First-principles data

clean GaAs(110) slab, surface Ga atom (bonded to 3 As, and to F of the adsorbate; 0.2 Å below the adsorbate-free surface's top heavy atom) beside reacted F2 (split into F (on As) and F (on Ga)), adsorbed at an areal density of 0.74/nm² / HSE06 ΔSCF on r²SCAN+rVV10 geometries (remark: its lab check passed, but had no case like this; its calibration, in a metal, may not carry over; other products may be lower) / BE(Ga 2p3/2) relative to E_vac of the surface prior to adsorption (single-line experimental calibration) 1121.82 eV
pristine (010) facet of β-phase Ga2O3, surface Ga atom (bonded to H and 3 O; level with the adsorbate-free surface's top heavy atom) beside reacted trisilylamine (split into H8NSi3 (on Ga and O) and H (on Ga)), adsorbed at an areal density of 0.73/nm² / HSE06 ΔSCF on r²SCAN+rVV10 geometries (remark: its lab check passed, but had no case like this; the surface is metastable, as it has a lower form; its calibration, in a metal, may not carry over; other products may be lower) / BE(Ga 2p3/2) relative to E_vac of the surface prior to adsorption (single-line experimental calibration) 1123.30 eV
clean GaN(10-10) slab, surface Ga atom (bonded to 3 N, and to Ru of the adsorbate; 0.3 Å above the adsorbate-free surface's top heavy atom) beside intact adsorbed RuCp2, adsorbed at an areal density of 1.01/nm² / HSE06 ΔSCF on r²SCAN+rVV10 geometries (remark: its lab check passed, but had no case like this; partly dissociated, with a bond stretched by over 18%; its calibration, in a metal, may not carry over) / BE(Ga 2p3/2) relative to E_vac of the surface prior to adsorption (single-line experimental calibration) 1121.27 eV